optB88-vdW on rev-vdW-DF2 geometries predicts that an ordered monolayer of the alcohol C10H5F17O (R-OH → RO* + H*, R = 1H,1H,2H,2H-perfluorodecyl, H* on a surface anion) on bare tetragonal SrTiO3(001), TiO2-ended (packing density 3.3 molecules/nm², 1 per supercell) (remark: this kind of calculation missed its lab check; such changes were mostly too negative) has a change in work function after coating, taken as the vacuum-level step with band bending neglected of 0.48 eV.

r2SCAN meta-GGA predicts that rhenium impurity atoms dissolved in TiRu (space group Pm-3m, No. 221) (rich limits from the elemental reference phases or the onset of spontaneous vacancy formation, neglecting secondary compound phases) (remark: this method missed its lab check; may not be converged with the cell's size; this route is in doubt) has an activation energy for Ti-vacancy-mediated diffusion at equilibrium under Ru-rich conditions, referenced to the most stable site of 5.91 eV and an activation energy for Ti-vacancy-mediated diffusion at equilibrium under Ti-rich conditions, referenced to the most stable site of 11.00 eV.

rev-vdW-DF2 gives the reaction Ru(tmm)(CO)3* → Ru(tmm)(CO)2* + CO* on Al-terminated RuAl(100) precovered with 6.2 CH3 per nm² (1.61 nm² cell, tmm: trimethylenemethane) (remark: DFT didn't follow the whole path) a stretched Ru-C bond length in the TS geometry (bond breaking) of 3.03 Å, a ν_imag of the transition state (magnitude, slab frozen) of 30 cm^-1, a total net Bader charge of the adsorbed species in the TS geometry of -2.64 e and a ZPE(TS) − ZPE(reactant state) of -0.04 eV.

r²SCAN on r²SCAN+rVV10 geometries predicts that a surface Zn atom (bonded to 4 O; 2.6 Å below the adsorbate-free surface's top heavy atom) beside the adsorbed product of the step O-Si(OEt)3* + H2O → O-Si(OH)(OEt)2* + EtOH (earlier: Si(OEt)4 binds at O-H and loses OEt as EtOH) on amorphous InGaZnO4 with 6.9 OH groups/nm² (at a coverage of 0.86/nm²) (remark: one small patch, and a learned potential made the glass; the surface is metastable, as it has a lower form; the product may have lower forms) has an atoms-in-molecules (AIM) charge on Zn in the ground state of 1.30 e and a Bader charge on Zn in the core-hole state, including the charge of the hole of 1.89 e.

GGA-PBEsol gives an anatase TiO2 supercell of 12 formula units containing 4 V substituted for Ti and 1 Ti vacancy (minimum-energy configuration among those examined, symmetry P1, at zero applied stress, ideal anatase axes ordered a ≤ b) (remark: the same calculation in PBEsol on the r2SCAN+rVV10 structure missed its lab check) an optical relative permittivity parallel to a of 6.92, an ε_∞ along b of 6.75 and a clamped-ion dielectric constant in the c direction of 6.30.

PBEsol ΔSCF on r²SCAN+rVV10 geometries gives a C atom (bonded to 3 H and N; one of 8 alike) of intact adsorbed Ti(NMe2)4 on bare Ir(111) (coverage 0.98 per nm²) (remark: not checked against measurements) a core-level C 1s binding-energy shift (relative to C bonded to 3 H and N in gaseous Ti(NMe2)4, a mean over 8 such atoms, after adding the adsorbate-free surface's work function) of -0.01 eV.

HSE06 on r²SCAN geometries gives a Ga atom (bonded to 4 O at 1.81 to 1.88 Å) in indium gallium oxide (amorphous, 3 In per 1 Ga) (quenched sample no. 5, free of defects) (remark: such values missed their lab check; a learned potential made the glass) a NQCC C_Q for Ga-71 of 14.4 MHz.

r²SCAN+rVV10//rev-vdW-DF2 gives the reaction Rh(MeCp)* + O* → Rh(cyclo[C(CH2)CHCHCHCH])* + OH* on Rh(100) (remark: this method puts whole depositions too far uphill; a ligand is bound by another atom than usual; an adsorbate's ring lies on the surface, and has nearly left its metal) a reaction energy E_rxn, non-interacting separate adsorbates of -0.47 eV.